First-principles data

At the DD-RSH-CAM level, interstitial Li (Liᵢ) in BiSbTe₃ (P2/m, no. 10) (ordered phase of the alloy) shows a Li–Te nearest-neighbour bond length for charge +1 of 2.89 angstrom.